Computed values

Formula	Space group	System	Functional	Remark	Result
anatase titanium(IV) oxide	I41/amd	Ni incorporated on the Ti sublattice (Ni(Ti)), ground-state configuration in each charge state	DFT-HSE06	the supercell may bias an open shell's anisotropy; not checked against measurements	change in formation energy at a hydrostatic volume change of -1.5% (charge -1, Fermi level at the valence band top) -38 meV; change in formation energy at -2% biaxial strain in the (001) plane (charge -1, Fermi level at the valence band top) 228 meV; change in formation energy at -1% strain under uniaxial stress along [100] (charge -1, Fermi level at the valence band top) 34 meV
HfZrO4	Pc	F on O's site next to N on O's site, an ordered alloy, in its lowest form at each charge	DFT-HSE06	not checked against measurements	change in formation energy at a hydrostatic volume change of -1.5% (charge 0) 46 meV; change in formation energy at a hydrostatic volume change of +1.5% (charge 0) -42 meV; change in formation energy at -2% biaxial strain in the (001) plane (charge 0) 57 meV; change in formation energy at +2% biaxial strain in the (001) plane (charge 0) -37 meV; change in formation energy at -1% strain under uniaxial stress along [100] (charge 0) 0 meV; change in formation energy at +1% strain under uniaxial stress along [100] (charge 0) 3 meV
4H-carborundum	-	N–O complex (N(C)–O(C)), ground-state configuration in each charge state	DFT-HSE06	not checked against measurements	change in formation energy at a hydrostatic volume change of -1.5% (charge -1, Fermi level at the valence band top) 100 meV; change in formation energy at a hydrostatic volume change of +1.5% (charge -1, Fermi level at the valence band top) -105 meV; change in formation energy at -2% biaxial strain in the (001) plane (charge -1, Fermi level at the valence band top) 301 meV; change in formation energy at +2% biaxial strain in the (001) plane (charge -1, Fermi level at the valence band top) -757 meV; change in formation energy at -1% strain under uniaxial stress along [100] in the most favourable orientation (charge -1, Fermi level at the valence band top) -26 meV; change in formation energy at +1% strain under uniaxial stress along [100] in the most favourable orientation (charge -1, Fermi level at the valence band top) -209 meV
titanium(III) nitride (TiN)	-	Cu incorporated on the Ti sublattice (Cu(Ti))	DFT-PBEsol	not checked against measurements	change in formation energy at a hydrostatic volume change of -1.5% 10 meV; change in formation energy at a hydrostatic volume change of +1.5% -14 meV; change in formation energy at -2% biaxial strain in the (001) plane -19 meV; change in formation energy at +2% biaxial strain in the (001) plane -75 meV; change in formation energy at -1% strain under uniaxial stress along [100] -1 meV; change in formation energy at +1% strain under uniaxial stress along [100] -14 meV
hexagonal La2O3	P-3m1	Ge on La's site next to a vacancy of La, in its lowest form at each charge	DFT-HSE06	not checked against measurements	change in formation energy at a hydrostatic volume change of -1.5% (charge -2, Fermi level at the valence band top) -22 meV; change in formation energy at a hydrostatic volume change of +1.5% (charge -2, Fermi level at the valence band top) -17 meV; change in formation energy at -2% biaxial strain in the (001) plane (charge -2, Fermi level at the valence band top) -541 meV; change in formation energy at +2% biaxial strain in the (001) plane (charge -2, Fermi level at the valence band top) 6 meV; change in formation energy at -1% strain under uniaxial stress along [100] in the most favourable orientation (charge -2, Fermi level at the valence band top) -104 meV; change in formation energy at +1% strain under uniaxial stress along [100] in the most favourable orientation (charge -2, Fermi level at the valence band top) -30 meV
gallium mononitride (GaN)	-	Ge incorporated on the N sublattice (Ge(N)), ground-state configuration in each charge state	DFT-HSE06	not checked against measurements	change in formation energy at a hydrostatic volume change of -1.5% (charge 0) 345 meV; change in formation energy at a hydrostatic volume change of +1.5% (charge 0) -338 meV; change in formation energy at -2% biaxial strain in the (001) plane (charge 0) 576 meV; change in formation energy at +2% biaxial strain in the (001) plane (charge 0) -729 meV; change in formation energy at -1% strain under uniaxial stress along [100] in the most favourable orientation (charge 0) 43 meV; change in formation energy at +1% strain under uniaxial stress along [100] in the most favourable orientation (charge 0) -144 meV
o-hafnium(IV) oxide	Pca21	vacancy–H complex (V(O)–H(i)), ground-state configuration in each charge state	DFT-HSE06	not checked against measurements	change in formation energy at a hydrostatic volume change of -1.5% (charge -1, Fermi level at the valence band top) 20 meV; change in formation energy at a hydrostatic volume change of +1.5% (charge -1, Fermi level at the valence band top) -20 meV; change in formation energy at -2% biaxial strain in the (001) plane (charge -1, Fermi level at the valence band top) -37 meV; change in formation energy at +2% biaxial strain in the (001) plane (charge -1, Fermi level at the valence band top) -30 meV; change in formation energy at -1% strain under uniaxial stress along [100] (charge -1, Fermi level at the valence band top) -24 meV; change in formation energy at +1% strain under uniaxial stress along [100] (charge -1, Fermi level at the valence band top) 16 meV
beta-gallium sesquioxide	C2/m	Zn incorporated on the Ga sublattice (Zn(Ga)), ground-state configuration in each charge state	DFT-HSE06	not checked against measurements	change in formation energy at a hydrostatic volume change of -1.5% (charge -1, Fermi level at the valence band top) 71 meV; change in formation energy at a hydrostatic volume change of +1.5% (charge -1, Fermi level at the valence band top) -72 meV; change in formation energy at -2% biaxial strain in the (001) plane (charge -1, Fermi level at the valence band top) 133 meV; change in formation energy at +2% biaxial strain in the (001) plane (charge -1, Fermi level at the valence band top) -257 meV; change in formation energy at -1% strain under uniaxial stress along [100] (charge -1, Fermi level at the valence band top) 16 meV; change in formation energy at +1% strain under uniaxial stress along [100] (charge -1, Fermi level at the valence band top) -19 meV